Relaxed structures from a DFT study of the etch step (*Ge)(*GeH)GeF2 + H2O(g) → (*GeH)GeF2(OH) + *GeH (H2O breaking the Ge-Ge back bond; once the site has reacted with 1 HF) on Ge(110), with one H on each top Ge atom

They can include metastable forms, forms that only their symmetry keeps from distorting, and reference structures, such as a clean host or a free molecule. Many lattices were held, and may come from another functional. Learned potentials proposed many of the starting structures, and made any amorphous part.

A slab (2 F, 60 Ge, 26 H and 1 O atoms), relaxed in r2SCAN+rVV10 with the first 24 atoms held:
89
Lattice="11.9997 0 0 0 11.3135 0 0 0 25" pbc="T T F"
H 2 0.518 6
H 6 0.518 6
H 10 0.518 6
H 0 3.724 6
H 4 3.724 6
H 8 3.724 6
H 2 6.175 6
H 6 6.175 6
H 10 6.175 6
H 0 9.381 6
H 4 9.381 6
H 8 9.381 6
Ge 2 1.414 7.253
Ge 6 1.414 7.253
Ge 10 1.414 7.253
Ge 0 2.828 7.253
Ge 4 2.828 7.253
Ge 8 2.828 7.253
Ge 2 7.071 7.253
Ge 6 7.071 7.253
Ge 10 7.071 7.253
Ge 0 8.485 7.253
Ge 4 8.485 7.253
Ge 8 8.485 7.253
Ge 9.989 0.009 9.239
Ge 0.004 4.234 9.234
Ge 4.01 4.238 9.237
Ge 7.996 4.233 9.249
Ge 10.004 5.643 9.227
Ge 2.003 5.653 9.232
Ge 6.005 5.66 9.245
Ge 4.007 9.903 9.237
Ge 7.999 9.901 9.244
Ge 11.986 9.916 9.226
Ge 2.003 11.306 9.231
Ge 6 0.009 9.258
Ge 2.009 1.396 11.231
Ge 0.007 2.802 11.217
Ge 3.997 2.831 11.242
Ge 1.976 7.129 11.178
Ge 6.016 7.078 11.241
Ge 10.009 7.051 11.217
Ge 4.009 8.492 11.232
Ge 8.026 8.476 11.236
Ge 11.977 8.519 11.221
Ge 6.003 1.399 11.295
Ge 9.998 1.393 11.258
Ge 7.999 2.816 11.256
Ge 3.918 4.389 13.124
Ge 0.012 4.23 13.182
Ge 7.962 4.237 13.246
Ge 10.002 5.604 13.188
Ge 1.925 5.749 13.157
Ge 6.039 11.191 13.247
Ge 2.02 11.303 13.235
Ge 10.006 0.001 13.281
Ge 5.981 5.691 13.252
Ge 8.06 9.808 13.287
Ge 0.005 9.897 13.251
Ge 3.994 9.852 13.267
H 5.154 2.294 14.718
Ge 3.831 3.024 15.096
Ge 2.02 1.44 15.195
Ge 10.077 1.462 15.249
Ge 0.051 2.848 15.18
Ge 10.045 6.972 15.175
Ge 1.988 7.073 15.194
Ge 11.985 8.44 15.21
Ge 8.095 2.88 15.281
Ge 5.992 7.068 15.273
Ge 8.06 8.343 15.26
Ge 3.987 8.449 15.26
Ge 6.487 1.043 15.361
F 7.581 11.221 16.204
H 0.075 3.765 16.427
H 4.108 3.758 16.42
H 10.111 6.047 16.414
H 1.965 6.094 16.394
H 2.093 0.607 16.492
H 10.149 0.599 16.525
H 8.042 3.776 16.538
H 5.96 6.113 16.489
H 11.944 9.334 16.473
H 3.895 9.382 16.48
F 5.257 0.848 16.636
H 8.223 9.114 16.574
H 5.605 10.505 17.7
O 5.88 9.667 18.098
H 6.832 9.778 18.178

A slab (2 F, 60 Ge, 26 H and 1 O atoms), relaxed in r2SCAN+rVV10 with the first 24 atoms held:
89
Lattice="11.9997 0 0 0 11.3135 0 0 0 25" pbc="T T F"
H 2 0.518 6
H 6 0.518 6
H 10 0.518 6
H 0 3.724 6
H 4 3.724 6
H 8 3.724 6
H 2 6.175 6
H 6 6.175 6
H 10 6.175 6
H 0 9.381 6
H 4 9.381 6
H 8 9.381 6
Ge 2 1.414 7.253
Ge 6 1.414 7.253
Ge 10 1.414 7.253
Ge 0 2.828 7.253
Ge 4 2.828 7.253
Ge 8 2.828 7.253
Ge 2 7.071 7.253
Ge 6 7.071 7.253
Ge 10 7.071 7.253
Ge 0 8.485 7.253
Ge 4 8.485 7.253
Ge 8 8.485 7.253
Ge 0.002 4.239 9.234
Ge 4.007 4.237 9.239
Ge 7.995 4.235 9.241
Ge 2.005 5.656 9.231
Ge 6.001 5.661 9.24
Ge 9.998 5.653 9.233
Ge 4.01 9.904 9.244
Ge 7.989 9.9 9.247
Ge 11.989 9.914 9.223
Ge 2.003 11.303 9.234
Ge 9.987 11.308 9.229
Ge 5.998 0.014 9.273
Ge 2.003 1.383 11.242
Ge 9.996 1.375 11.242
Ge 3.995 2.806 11.228
Ge 8.001 2.795 11.225
Ge 11.996 2.788 11.202
Ge 1.988 7.134 11.179
Ge 6.011 7.082 11.233
Ge 9.995 7.088 11.212
Ge 11.985 8.519 11.218
Ge 5.999 1.386 11.333
Ge 4.016 8.513 11.259
Ge 8.001 8.511 11.264
Ge 11.986 4.235 13.148
Ge 3.923 4.334 13.119
Ge 1.926 5.705 13.123
Ge 8.002 4.221 13.189
Ge 5.997 5.626 13.191
Ge 9.997 5.637 13.168
Ge 0.004 9.895 13.244
Ge 4.023 9.892 13.31
Ge 8.005 9.872 13.32
Ge 2.015 11.301 13.265
Ge 10.004 11.304 13.268
Ge 6.021 0.014 13.418
H 5.134 2.416 15.109
Ge 0.029 2.876 15.149
Ge 1.975 1.462 15.209
Ge 10.092 1.46 15.21
Ge 8.179 2.93 15.236
Ge 3.737 3.097 15.175
Ge 1.936 7.01 15.164
Ge 6.024 6.974 15.201
Ge 10.02 6.99 15.175
Ge 3.985 8.298 15.18
Ge 11.975 8.436 15.197
Ge 8.025 8.355 15.251
Ge 6.489 1.228 15.641
H 0.03 3.795 16.395
H 8.284 3.904 16.43
H 3.752 3.992 16.429
H 5.992 6.042 16.436
H 1.923 6.063 16.387
H 10.085 6.069 16.418
F 7.437 11.221 16.359
O 4.627 0.129 16.478
H 10.135 0.608 16.494
H 1.933 0.654 16.521
H 11.976 9.313 16.473
H 4.608 10.471 16.541
H 3.94 9.036 16.558
H 8.078 9.086 16.599
F 6.054 1.919 17.265
H 4.813 0.48 17.363

A slab (2 F, 60 Ge, 26 H and 1 O atoms), relaxed in r2SCAN+rVV10 with the first 24 atoms held:
89
Lattice="11.9997 0 0 0 11.3135 0 0 0 25" pbc="T T F"
H 2 0.518 6
H 6 0.518 6
H 10 0.518 6
H 0 3.724 6
H 4 3.724 6
H 8 3.724 6
H 2 6.175 6
H 6 6.175 6
H 10 6.175 6
H 0 9.381 6
H 4 9.381 6
H 8 9.381 6
Ge 2 1.414 7.253
Ge 6 1.414 7.253
Ge 10 1.414 7.253
Ge 0 2.828 7.253
Ge 4 2.828 7.253
Ge 8 2.828 7.253
Ge 2 7.071 7.253
Ge 6 7.071 7.253
Ge 10 7.071 7.253
Ge 0 8.485 7.253
Ge 4 8.485 7.253
Ge 8 8.485 7.253
Ge 2.002 0 9.237
Ge 9.993 0.004 9.236
Ge 0.002 4.24 9.237
Ge 4.003 4.243 9.234
Ge 8 4.238 9.248
Ge 2 5.654 9.233
Ge 6.004 5.651 9.233
Ge 10.003 5.652 9.24
Ge 4.006 9.902 9.235
Ge 7.995 9.901 9.237
Ge 11.994 9.908 9.234
Ge 5.999 0.014 9.261
Ge 2.005 1.416 11.235
Ge 10.003 1.417 11.237
Ge 0.003 2.831 11.236
Ge 4.009 2.824 11.223
Ge 7.977 2.799 11.242
Ge 1.994 7.09 11.209
Ge 6.009 7.076 11.215
Ge 10.002 7.069 11.235
Ge -0.001 8.499 11.23
Ge 4.004 8.486 11.226
Ge 8.008 8.49 11.233
Ge 5.985 1.371 11.312
Ge 0.005 4.245 13.234
Ge 3.967 4.294 13.174
Ge 7.955 4.279 13.202
Ge 1.973 5.703 13.21
Ge 5.965 5.699 13.239
Ge 0.024 9.918 13.223
Ge 4.102 9.918 13.194
Ge 7.925 9.934 13.194
Ge 2.065 11.282 13.206
Ge 9.984 11.276 13.2
Ge 10.001 5.672 13.258
Ge 6.009 0.14 13.442
Ge 2.088 1.391 15.184
Ge 10.123 1.364 15.183
Ge 0.094 2.782 15.189
Ge 3.843 3.057 15.248
Ge 1.997 7.108 15.205
Ge 5.99 7.102 15.23
Ge 10.008 7.13 15.228
Ge 0.01 8.508 15.205
Ge 3.995 8.494 15.177
Ge 7.99 8.494 15.169
Ge 8.419 3.101 15.31
H 6.006 0.351 15.435
H 5.262 2.472 15.466
H 8.939 4.151 16.331
H 3.591 4.029 16.418
H 3.999 9.398 16.438
H 7.964 9.413 16.44
O 6.097 0.401 16.519
H 2.093 0.539 16.476
H 10.056 0.526 16.479
H 0.049 3.649 16.472
H 1.992 6.199 16.458
H 6.006 6.171 16.469
H 10.023 6.258 16.508
H 0.013 9.414 16.462
H 6.671 10.973 16.794
Ge 6.901 2.086 16.953
F 5.701 2.767 17.994
F 7.929 1.338 18.152

A slab (2 F, 60 Ge, 26 H and 1 O atoms), relaxed in r2SCAN+rVV10 with the first 24 atoms held:
89
Lattice="11.9997 0 0 0 11.3135 0 0 0 25" pbc="T T F"
H 2 0.518 6
H 6 0.518 6
H 10 0.518 6
H 0 3.724 6
H 4 3.724 6
H 8 3.724 6
H 2 6.175 6
H 6 6.175 6
H 10 6.175 6
H 0 9.381 6
H 4 9.381 6
H 8 9.381 6
Ge 2 1.414 7.253
Ge 6 1.414 7.253
Ge 10 1.414 7.253
Ge 0 2.828 7.253
Ge 4 2.828 7.253
Ge 8 2.828 7.253
Ge 2 7.071 7.253
Ge 6 7.071 7.253
Ge 10 7.071 7.253
Ge 0 8.485 7.253
Ge 4 8.485 7.253
Ge 8 8.485 7.253
Ge 1.998 -0.001 9.238
Ge 5.998 -0.001 9.231
Ge 9.995 0.005 9.237
Ge 0.002 4.241 9.237
Ge 4.001 4.244 9.238
Ge 1.998 5.656 9.235
Ge 6.001 5.655 9.238
Ge 10.004 5.653 9.239
Ge 4 9.899 9.239
Ge 8 9.898 9.239
Ge 11.992 9.903 9.238
Ge 8.001 4.242 9.252
Ge 2.001 1.418 11.232
Ge 5.992 1.408 11.223
Ge 10.003 1.417 11.236
Ge 0 2.838 11.242
Ge 3.998 2.836 11.236
Ge 1.99 7.088 11.215
Ge 6.007 7.067 11.234
Ge 10.002 7.051 11.245
Ge 4.004 8.484 11.237
Ge 8.011 8.476 11.231
Ge 11.993 8.494 11.236
Ge 7.992 2.818 11.256
Ge 2.029 0.002 13.222
Ge 11.996 4.243 13.247
Ge 3.959 4.287 13.204
Ge 1.97 5.699 13.214
Ge 0.015 9.912 13.23
Ge 4.012 9.884 13.238
Ge 8.012 9.881 13.225
Ge 6.016 11.271 13.175
Ge 10.004 11.306 13.22
Ge 7.945 4.237 13.265
Ge 9.978 5.645 13.263
Ge 5.967 5.681 13.251
H 6.062 0.853 14.419
Ge 2.072 1.411 15.205
Ge 10.099 1.384 15.208
Ge 0.076 2.781 15.203
Ge 1.992 7.103 15.212
Ge 5.993 7.093 15.24
Ge 10.003 7.111 15.223
Ge 0.001 8.496 15.208
Ge 3.997 8.482 15.234
Ge 7.992 8.48 15.217
Ge 3.861 3.028 15.267
H 5.242 2.383 15.444
Ge 8.345 3.052 15.391
H 8.962 4.144 16.303
H 3.611 4.003 16.43
H 2.073 0.522 16.468
H 10.074 0.485 16.465
H 0.043 3.668 16.471
H 1.972 6.187 16.459
H 6.007 6.168 16.481
H 10.028 6.244 16.503
H 0 9.403 16.462
H 3.993 9.406 16.474
H 7.995 9.407 16.458
O 6.072 0.556 16.973
Ge 6.926 2.103 17.115
H 6.356 11.292 17.694
F 5.858 3.21 17.931
F 8.081 1.758 18.384

A slab (2 F, 60 Ge, 26 H and 1 O atoms), relaxed in r2SCAN+rVV10 with the first 24 atoms held:
89
Lattice="11.9997 0 0 0 11.3135 0 0 0 25" pbc="T T F"
H 2 0.518 6
H 6 0.518 6
H 10 0.518 6
H 0 3.724 6
H 4 3.724 6
H 8 3.724 6
H 2 6.175 6
H 6 6.175 6
H 10 6.175 6
H 0 9.381 6
H 4 9.381 6
H 8 9.381 6
Ge 2 1.414 7.253
Ge 6 1.414 7.253
Ge 10 1.414 7.253
Ge 0 2.828 7.253
Ge 4 2.828 7.253
Ge 8 2.828 7.253
Ge 2 7.071 7.253
Ge 6 7.071 7.253
Ge 10 7.071 7.253
Ge 0 8.485 7.253
Ge 4 8.485 7.253
Ge 8 8.485 7.253
Ge 9.99 0.007 9.238
Ge 0.001 4.236 9.234
Ge 4.006 4.24 9.239
Ge 7.996 4.237 9.247
Ge 1.999 5.655 9.233
Ge 6.003 5.66 9.244
Ge 10.002 5.651 9.233
Ge 4.006 9.9 9.235
Ge 8 9.899 9.246
Ge 11.987 9.912 9.23
Ge 2.003 11.304 9.231
Ge 6 0.004 9.251
Ge 2.008 1.395 11.23
Ge 0.007 2.802 11.214
Ge 3.996 2.826 11.238
Ge 1.977 7.12 11.188
Ge 6.014 7.076 11.24
Ge 10.004 7.058 11.228
Ge 4.008 8.487 11.226
Ge 8.016 8.488 11.249
Ge 11.98 8.519 11.231
Ge 6.001 1.406 11.274
Ge 9.995 1.397 11.254
Ge 7.999 2.819 11.253
Ge 3.94 4.344 13.147
Ge 0.022 4.223 13.185
Ge 7.962 4.24 13.245
Ge 10.01 5.599 13.193
Ge 1.946 5.728 13.165
Ge 5.999 11.227 13.237
Ge 2.024 11.311 13.239
Ge 9.996 0.009 13.277
Ge 5.976 5.69 13.253
Ge 3.983 9.848 13.256
Ge 8.034 9.836 13.297
Ge 0 9.913 13.252
Ge 2.064 1.434 15.21
Ge 10.09 1.46 15.247
Ge 0.077 2.833 15.176
Ge 3.762 3.155 15.234
Ge 10.037 6.982 15.169
Ge 1.975 7.079 15.19
Ge 11.977 8.451 15.203
Ge 8.108 2.883 15.284
Ge 5.983 7.073 15.271
Ge 8.047 8.35 15.257
Ge 3.977 8.451 15.252
Ge 6.476 1.048 15.368
H 5.235 2.752 15.508
F 7.607 11.216 16.133
H 0.093 3.757 16.419
H 3.428 4.138 16.374
H 1.929 6.133 16.413
H 10.096 6.07 16.42
H 2.095 0.584 16.498
H 10.156 0.593 16.52
H 8.037 3.782 16.54
H 5.952 6.12 16.489
H 11.937 9.335 16.473
H 3.881 9.392 16.465
F 5.257 0.711 16.624
H 8.211 9.104 16.581
H 5.668 10.399 17.648
O 5.873 9.559 18.082
H 6.802 9.652 18.315

A slab (2 F, 60 Ge, 26 H and 1 O atoms), relaxed in r2SCAN+rVV10 with the first 24 atoms held:
89
Lattice="11.9997 0 0 0 11.3135 0 0 0 25" pbc="T T F"
H 2 0.518 6
H 6 0.518 6
H 10 0.518 6
H 0 3.724 6
H 4 3.724 6
H 8 3.724 6
H 2 6.175 6
H 6 6.175 6
H 10 6.175 6
H 0 9.381 6
H 4 9.381 6
H 8 9.381 6
Ge 2 1.414 7.253
Ge 6 1.414 7.253
Ge 10 1.414 7.253
Ge 0 2.828 7.253
Ge 4 2.828 7.253
Ge 8 2.828 7.253
Ge 2 7.071 7.253
Ge 6 7.071 7.253
Ge 10 7.071 7.253
Ge 0 8.485 7.253
Ge 4 8.485 7.253
Ge 8 8.485 7.253
Ge 9.988 0.008 9.238
Ge 0.001 4.236 9.234
Ge 4.007 4.24 9.237
Ge 7.997 4.237 9.247
Ge 10.002 5.65 9.232
Ge 1.999 5.655 9.233
Ge 6.004 5.661 9.245
Ge 4.007 9.901 9.235
Ge 7.999 9.899 9.246
Ge 11.986 9.914 9.228
Ge 2.003 11.304 9.23
Ge 6 0.006 9.253
Ge 2.008 1.395 11.228
Ge 0.006 2.801 11.214
Ge 3.996 2.827 11.236
Ge 1.976 7.124 11.184
Ge 6.016 7.075 11.242
Ge 10.005 7.057 11.226
Ge 4.009 8.487 11.225
Ge 8.019 8.486 11.248
Ge 11.978 8.519 11.226
Ge 6.003 1.406 11.279
Ge 9.995 1.395 11.255
Ge 8 2.821 11.254
Ge 3.928 4.359 13.133
Ge 0.017 4.227 13.183
Ge 7.962 4.237 13.249
Ge 10.004 5.603 13.195
Ge 1.935 5.736 13.163
Ge 0.001 9.905 13.25
Ge 6.01 11.223 13.242
Ge 2.022 11.305 13.234
Ge 10 0.005 13.278
Ge 5.975 5.687 13.254
Ge 8.039 9.83 13.299
Ge 3.987 9.851 13.254
Ge 2.057 1.428 15.202
Ge 10.102 1.459 15.247
Ge 0.082 2.838 15.176
Ge 3.782 3.115 15.184
Ge 10.036 6.981 15.177
Ge 1.98 7.078 15.191
Ge 11.978 8.446 15.205
Ge 3.978 8.455 15.249
H 5.254 2.62 15.265
Ge 8.12 2.876 15.284
Ge 5.981 7.072 15.27
Ge 8.046 8.347 15.263
Ge 6.494 1.044 15.37
F 7.63 11.21 16.136
H 0.099 3.758 16.422
H 3.632 4.035 16.412
H 1.956 6.13 16.414
H 10.099 6.065 16.425
H 2.101 0.589 16.496
H 10.174 0.594 16.521
H 8.045 3.772 16.542
H 5.946 6.12 16.489
H 11.94 9.336 16.472
H 3.876 9.396 16.461
H 8.193 9.099 16.589
F 5.303 0.723 16.656
H 5.739 10.347 17.634
O 5.822 9.478 18.054
H 6.697 9.5 18.453

A slab (2 F, 60 Ge, 26 H and 1 O atoms), relaxed in r2SCAN+rVV10 with the first 24 atoms held:
89
Lattice="11.9997 0 0 0 11.3135 0 0 0 25" pbc="T T F"
H 2 0.518 6
H 6 0.518 6
H 10 0.518 6
H 0 3.724 6
H 4 3.724 6
H 8 3.724 6
H 2 6.175 6
H 6 6.175 6
H 10 6.175 6
H 0 9.381 6
H 4 9.381 6
H 8 9.381 6
Ge 2 1.414 7.253
Ge 6 1.414 7.253
Ge 10 1.414 7.253
Ge 0 2.828 7.253
Ge 4 2.828 7.253
Ge 8 2.828 7.253
Ge 2 7.071 7.253
Ge 6 7.071 7.253
Ge 10 7.071 7.253
Ge 0 8.485 7.253
Ge 4 8.485 7.253
Ge 8 8.485 7.253
Ge 9.996 0.004 9.237
Ge 0.001 4.242 9.238
Ge 3.999 4.245 9.238
Ge 1.999 5.659 9.236
Ge 6.001 5.655 9.238
Ge 10.002 5.654 9.24
Ge 4 9.897 9.239
Ge 8.003 9.896 9.24
Ge 11.992 9.9 9.239
Ge 1.998 11.312 9.238
Ge 6 11.308 9.225
Ge 8 4.241 9.252
Ge 2.004 1.416 11.232
Ge 5.994 1.404 11.215
Ge 10.006 1.416 11.235
Ge 0.004 2.837 11.242
Ge 4.001 2.834 11.234
Ge 9.999 7.049 11.25
Ge 1.991 7.086 11.221
Ge 6.008 7.067 11.235
Ge 4.003 8.484 11.239
Ge 8.009 8.479 11.238
Ge 11.993 8.492 11.239
Ge 7.993 2.815 11.256
Ge 2.03 0.001 13.225
Ge 0.003 4.24 13.247
Ge 3.97 4.28 13.207
Ge 1.978 5.692 13.218
Ge 0.016 9.911 13.232
Ge 4.013 9.886 13.24
Ge 8.011 9.883 13.236
Ge 6.015 11.275 13.171
Ge 10.005 11.305 13.217
Ge 7.945 4.231 13.268
Ge 9.984 5.639 13.266
Ge 5.973 5.682 13.255
H 6.045 0.88 14.398
Ge 2.068 1.409 15.212
Ge 10.1 1.381 15.205
Ge 0.073 2.782 15.206
Ge 1.999 7.102 15.212
Ge 6.001 7.099 15.242
Ge 10.007 7.107 15.224
Ge 0.006 8.492 15.209
Ge 4.001 8.485 15.238
Ge 8.002 8.486 15.235
Ge 3.851 3.036 15.281
Ge 8.333 3.034 15.395
H 5.229 2.393 15.505
H 8.928 4.124 16.325
H 3.578 4.028 16.423
H 2.07 0.521 16.477
H 10.077 0.481 16.46
H 0.035 3.67 16.473
H 1.977 6.187 16.46
H 6.006 6.168 16.48
H 10.044 6.236 16.502
H 0.002 9.398 16.464
H 3.992 9.404 16.481
H 8.005 9.405 16.476
F 6.297 0.424 16.793
Ge 6.94 2.018 17.111
O 5.722 2.886 18.055
F 8.135 1.626 18.332
H 5.948 2.813 18.991

A slab (2 F, 60 Ge, 26 H and 1 O atoms), relaxed in r2SCAN+rVV10 with the first 24 atoms held:
89
Lattice="11.9997 0 0 0 11.3135 0 0 0 25" pbc="T T F"
H 2 0.518 6
H 6 0.518 6
H 10 0.518 6
H 0 3.724 6
H 4 3.724 6
H 8 3.724 6
H 2 6.175 6
H 6 6.175 6
H 10 6.175 6
H 0 9.381 6
H 4 9.381 6
H 8 9.381 6
Ge 2 1.414 7.253
Ge 6 1.414 7.253
Ge 10 1.414 7.253
Ge 0 2.828 7.253
Ge 4 2.828 7.253
Ge 8 2.828 7.253
Ge 2 7.071 7.253
Ge 6 7.071 7.253
Ge 10 7.071 7.253
Ge 0 8.485 7.253
Ge 4 8.485 7.253
Ge 8 8.485 7.253
Ge 9.997 0.007 9.238
Ge 0 4.239 9.239
Ge 4 4.245 9.236
Ge 1.997 5.656 9.235
Ge 6.002 5.654 9.237
Ge 10.002 5.653 9.24
Ge 4.001 9.898 9.238
Ge 8.005 9.897 9.24
Ge 11.991 9.901 9.238
Ge 1.998 11.312 9.237
Ge 6.002 11.31 9.229
Ge 8 4.24 9.253
Ge 2 1.418 11.229
Ge 5.994 1.41 11.22
Ge 10.003 1.416 11.238
Ge 0 2.838 11.245
Ge 3.997 2.835 11.234
Ge 1.985 7.084 11.219
Ge 6.009 7.063 11.234
Ge 4.002 8.475 11.229
Ge 8.012 8.473 11.232
Ge 11.989 8.492 11.236
Ge 7.994 2.82 11.263
Ge 10 7.045 11.25
Ge 3.964 4.29 13.2
Ge 1.969 5.696 13.221
Ge 0.011 9.91 13.229
Ge 4.004 9.876 13.228
Ge 8.02 9.867 13.234
Ge 6.019 11.249 13.157
Ge 2.025 11.311 13.215
Ge 10.001 11.307 13.222
Ge 7.946 4.227 13.28
Ge 11.997 4.237 13.254
Ge 9.979 5.64 13.272
Ge 5.976 5.68 13.254
H 6.059 0.841 14.405
Ge 2.057 1.407 15.198
Ge 10.081 1.382 15.214
Ge 0.06 2.773 15.212
Ge 1.989 7.106 15.216
Ge 6 7.094 15.242
Ge 10.006 7.104 15.233
Ge 3.999 8.479 15.229
Ge 8 8.48 15.242
Ge 11.998 8.499 15.21
Ge 3.842 3.033 15.263
Ge 8.327 3.046 15.415
H 5.219 2.377 15.464
H 8.97 4.147 16.3
H 3.594 4.001 16.432
H 5.501 0.42 16.474
H 2.079 0.516 16.463
H 10.062 0.477 16.465
H 0.038 3.66 16.479
H 1.974 6.191 16.463
H 5.996 6.165 16.48
H 10.05 6.235 16.511
H 3.995 9.413 16.465
H 7.994 9.412 16.473
H 11.997 9.409 16.461
O 6.215 0.47 17.12
Ge 6.951 2.073 17.172
F 5.839 3.157 17.958
F 8.149 1.812 18.4

A slab (2 F, 60 Ge, 26 H and 1 O atoms), relaxed in r2SCAN+rVV10 with the first 24 atoms held:
89
Lattice="11.9997 0 0 0 11.3135 0 0 0 25" pbc="T T F"
H 2 0.518 6
H 6 0.518 6
H 10 0.518 6
H 0 3.724 6
H 4 3.724 6
H 8 3.724 6
H 2 6.175 6
H 6 6.175 6
H 10 6.175 6
H 0 9.381 6
H 4 9.381 6
H 8 9.381 6
Ge 2 1.414 7.253
Ge 6 1.414 7.253
Ge 10 1.414 7.253
Ge 0 2.828 7.253
Ge 4 2.828 7.253
Ge 8 2.828 7.253
Ge 2 7.071 7.253
Ge 6 7.071 7.253
Ge 10 7.071 7.253
Ge 0 8.485 7.253
Ge 4 8.485 7.253
Ge 8 8.485 7.253
Ge 1.998 0 9.239
Ge 9.997 0.005 9.237
Ge 0 4.241 9.239
Ge 3.999 4.244 9.238
Ge 1.998 5.658 9.236
Ge 6 5.655 9.237
Ge 10.002 5.655 9.241
Ge 4 9.899 9.238
Ge 8.004 9.897 9.24
Ge 11.993 9.901 9.239
Ge 6.001 11.31 9.227
Ge 8 4.242 9.251
Ge 2.002 1.418 11.233
Ge 5.992 1.405 11.219
Ge 10.004 1.417 11.235
Ge 0.001 2.838 11.244
Ge 3.999 2.835 11.236
Ge 1.99 7.086 11.22
Ge 6.007 7.069 11.232
Ge 4.002 8.484 11.235
Ge 8.009 8.479 11.236
Ge 11.994 8.494 11.239
Ge 7.992 2.816 11.254
Ge 10.001 7.052 11.25
Ge 2.03 0.004 13.225
Ge 3.968 4.282 13.207
Ge 1.976 5.694 13.218
Ge 0.016 9.914 13.233
Ge 4.011 9.884 13.237
Ge 8.009 9.882 13.234
Ge 6.013 11.272 13.173
Ge 10.002 11.305 13.216
Ge 0 4.241 13.251
Ge 7.944 4.238 13.26
Ge 9.982 5.643 13.266
Ge 5.969 5.685 13.251
H 6.042 0.871 14.406
Ge 2.075 1.414 15.21
Ge 10.099 1.382 15.202
Ge 0.075 2.778 15.207
Ge 1.994 7.105 15.211
Ge 5.998 7.101 15.238
Ge 10.002 7.11 15.224
Ge 0.001 8.495 15.208
Ge 3.998 8.485 15.236
Ge 7.998 8.488 15.234
Ge 3.857 3.042 15.283
Ge 8.347 3.053 15.383
H 5.234 2.4 15.513
H 8.962 4.145 16.297
H 3.576 4.034 16.425
H 2.079 0.525 16.474
H 10.066 0.487 16.46
H 0.033 3.665 16.476
H 1.969 6.19 16.458
H 6.003 6.166 16.472
H 10.039 6.24 16.503
H 3.991 9.407 16.476
H 7.998 9.409 16.474
H 11.998 9.401 16.464
F 6.333 0.467 16.814
Ge 6.961 2.068 17.115
O 5.737 2.939 18.047
F 8.16 1.706 18.34
H 5.984 2.914 18.981

A slab (2 F, 60 Ge, 26 H and 1 O atoms), relaxed in r2SCAN+rVV10 with the first 24 atoms held:
89
Lattice="11.9997 0 0 0 11.3135 0 0 0 25" pbc="T T F"
H 2 0.518 6
H 6 0.518 6
H 10 0.518 6
H 0 3.724 6
H 4 3.724 6
H 8 3.724 6
H 2 6.175 6
H 6 6.175 6
H 10 6.175 6
H 0 9.381 6
H 4 9.381 6
H 8 9.381 6
Ge 2 1.414 7.253
Ge 6 1.414 7.253
Ge 10 1.414 7.253
Ge 0 2.828 7.253
Ge 4 2.828 7.253
Ge 8 2.828 7.253
Ge 2 7.071 7.253
Ge 6 7.071 7.253
Ge 10 7.071 7.253
Ge 0 8.485 7.253
Ge 4 8.485 7.253
Ge 8 8.485 7.253
Ge 2 -0.001 9.239
Ge 9.997 0.006 9.237
Ge 0.001 4.24 9.239
Ge 3.999 4.242 9.237
Ge 1.999 5.657 9.235
Ge 6 5.653 9.236
Ge 10.002 5.653 9.239
Ge 4.001 9.898 9.239
Ge 8.003 9.898 9.239
Ge 11.994 9.903 9.237
Ge 6.001 11.312 9.233
Ge 7.999 4.239 9.252
Ge 2.004 1.415 11.235
Ge 5.994 1.405 11.231
Ge 10.006 1.415 11.236
Ge 0.003 2.836 11.243
Ge 4 2.834 11.237
Ge 1.99 7.085 11.219
Ge 6.008 7.067 11.231
Ge 10.007 7.053 11.246
Ge 4.004 8.483 11.236
Ge 8.013 8.474 11.23
Ge 11.996 8.497 11.236
Ge 7.994 2.816 11.258
Ge 2.035 0.003 13.23
Ge 3.965 4.284 13.206
Ge 1.972 5.692 13.217
Ge 5.969 5.684 13.249
Ge 0.021 9.914 13.232
Ge 4.014 9.884 13.238
Ge 8.016 9.875 13.226
Ge 6.022 11.266 13.185
Ge 10.005 11.302 13.217
Ge 0 4.232 13.255
Ge 7.949 4.244 13.259
Ge 9.988 5.645 13.263
H 6.065 0.839 14.439
Ge 2.082 1.408 15.218
Ge 10.091 1.378 15.208
Ge 0.077 2.766 15.213
Ge 1.995 7.101 15.212
Ge 5.998 7.096 15.238
Ge 10.011 7.107 15.225
Ge 0.006 8.496 15.208
Ge 3.998 8.482 15.234
Ge 8.003 8.478 15.224
Ge 3.868 3.032 15.275
Ge 8.369 3.079 15.389
H 5.245 2.384 15.472
H 9.042 4.176 16.256
H 3.606 4.014 16.429
H 2.089 0.516 16.48
H 10.047 0.484 16.468
H 0.034 3.657 16.478
H 1.974 6.186 16.46
H 6.007 6.165 16.475
H 10.05 6.241 16.505
H 0.003 9.401 16.464
H 3.99 9.403 16.477
H 8.005 9.404 16.464
O 6.165 0.651 17.079
Ge 6.975 2.223 17.178
H 6.346 0.154 17.888
F 5.879 3.339 17.942
F 8.129 1.964 18.467
